r2SCAN run on Ag2 O3 Sr1 (Pmmn, No. 59) finished: Ag 4d electron count per atom (filled states) = 9.4, occupied Ag 4d band center relative to the Fermi level = -4.03 eV, O 2p electron count per atom (filled states) = 5.1, occupied O 2p band center relative to the Fermi level = -3.17 eV
r2SCAN run on LaWN3 (Amm2) finished: La 5d electron count per atom (filled states) = 1.2, occupied La 5d band center relative to the Fermi level = -3.36 eV, La 4f electron count per atom (filled states) = 0.2, occupied La 4f band center relative to the Fermi level = -2.05 eV, W 5d electron count per atom (filled states) = 3.4, occupied W 5d band center relative to the Fermi level = -4.54 eV
r2SCAN run on Ba1 H3 Rh1 (C222_1, No. 20) finished: Ba 5p electron count per atom (filled states) = 6.0, centre of gravity of the occupied Ba 5p states with respect to the top of the valence band = -12.70 eV, Rh 4d electron count per atom (filled states) = 8.6, centre of gravity of the occupied Rh 4d states with respect to the top of the valence band = -1.38 eV, H 1s electron count per atom (filled states) = 1.3, centre of gravity of the occupied H 1s states with respect to the top of the valence band = -3.97 eV
r2SCAN run on Ge3 La2 P1 Pd4 (P-4m2, No. 115) finished: Ge 4s electron count per atom (filled states) = 1.4, occupied Ge 4s band center relative to the Fermi level = -8.81 eV, Ge 4p electron count per atom (filled states) = 2.8, occupied Ge 4p band center relative to the Fermi level = -3.06 eV, P 3p electron count per atom (filled states) = 3.5, occupied P 3p band center relative to the Fermi level = -3.96 eV
r2SCAN+U run on La5NiFe4O15 (C2/m) finished: Fe 3d electron count per atom (filled states) = 5.6, occupied Fe 3d band center relative to the Fermi level = -5.60 eV, O 2p electron count per atom (filled states) = 5.0, occupied O 2p band center relative to the Fermi level = -2.70 eV
r2SCAN run on YAgAu2Zn2 (P-3m1) finished: Zn 3d electron count per atom (filled states) = 10, occupied Zn 3d band center relative to the Fermi level = -7.60 eV
r2SCAN run on Ca3 Cu2 Pd3 (Cmcm, No. 63) finished: Pd 4d electron count per atom (filled states) = 9.7, occupied Pd 4d band center relative to the Fermi level = -2.80 eV, Cu 3d electron count per atom (filled states) = 9.8, occupied Cu 3d band center relative to the Fermi level = -2.57 eV
r2SCAN+rVV10 run on Pa1 Sb2 Se6 Tl2 (C2/m, No. 12) finished: Tl 6s electron count per atom (filled states) = 1.9, centre of gravity of the occupied Tl 6s states with respect to the top of the valence band = -5.51 eV, Tl 6p electron count per atom (filled states) = 1.0, Pa 6d electron count per atom (filled states) = 2.4, Pa 5f electron count per atom (filled states) = 1.8, centre of gravity of the occupied Pa 5f states with respect to the top of the valence band = -0.94 eV
r2SCAN run on Ba2 In6 Pt1 (P-3m1, No. 164) finished: In 5p electron count per atom (filled states) = 2.2, occupied In 5p band center relative to the Fermi level = -2.49 eV
r2SCAN run on Ag1 Al3 Sc2 (Fmmm, No. 69) finished: Sc 3d electron count per atom (filled states) = 1.9, occupied Sc 3d band center relative to the Fermi level = -1.65 eV, Ag 4d electron count per atom (filled states) = 9.7, occupied Ag 4d band center relative to the Fermi level = -5.60 eV, Al 3p electron count per atom (filled states) = 2.5, occupied Al 3p band center relative to the Fermi level = -2.86 eV
r2SCAN run on V2Pt9In (P4/mmm) finished: V 3d electron count per atom (filled states) = 3.7, occupied V 3d band center relative to the Fermi level = -2.40 eV, Pt 5d electron count per atom (filled states) = 8.9, occupied Pt 5d band center relative to the Fermi level = -3.71 eV, In 5s electron count per atom (filled states) = 1.2, occupied In 5s band center relative to the Fermi level = -6.56 eV
r2SCAN+rVV10 run on Rb2KAg3As2 (R-3m) finished: Rb 4p electron count per atom (filled states) = 6.0, centre of gravity of the occupied Rb 4p states with respect to the top of the valence band = -11.35 eV, K 3p electron count per atom (filled states) = 6.0, centre of gravity of the occupied K 3p states with respect to the top of the valence band = -14.91 eV, Ag 4d electron count per atom (filled states) = 9.8, centre of gravity of the occupied Ag 4d states with respect to the top of the valence band = -3.88 eV
r2SCAN+rVV10 run on RbK5Te3 (C2/c) finished: Te 5p electron count per atom (filled states) = 5.4, centre of gravity of the occupied Te 5p states with respect to the top of the valence band = -0.25 eV
r2SCAN+U run on Co1 Li4 Mn1 O6 (C2, No. 5) finished: Co 3d electron count per atom (filled states) = 6.9, centre of gravity of the occupied Co 3d states with respect to the top of the valence band = -3.34 eV, Mn 3d electron count per atom (filled states) = 4.8, centre of gravity of the occupied Mn 3d states with respect to the top of the valence band = -3.62 eV, O 2p electron count per atom (filled states) = 5.1, centre of gravity of the occupied O 2p states with respect to the top of the valence band = -2.49 eV
r2SCAN+U run on Ga1 Mn1 O6 Ta1 (P4_2nm, No. 102) finished: Mn 3d electron count per atom (filled states) = 4.7, centre of gravity of the occupied Mn 3d states with respect to the top of the valence band = -4.26 eV, Ga 4s electron count per atom (filled states) = 0.5, centre of gravity of the occupied Ga 4s states with respect to the top of the valence band = -6.40 eV, Ga 4p electron count per atom (filled states) = 0.7, centre of gravity of the occupied Ga 4p states with respect to the top of the valence band = -4.44 eV
r2SCAN run on Hf1 O6 Sn1 Sr2 (P2_1/c, No. 14) finished: Hf 5d electron count per atom (filled states) = 1.8, centre of gravity of the occupied Hf 5d states with respect to the top of the valence band = -2.62 eV, Sn 5s electron count per atom (filled states) = 0.6, centre of gravity of the occupied Sn 5s states with respect to the top of the valence band = -6.04 eV, Sn 5p electron count per atom (filled states) = 0.9, centre of gravity of the occupied Sn 5p states with respect to the top of the valence band = -3.53 eV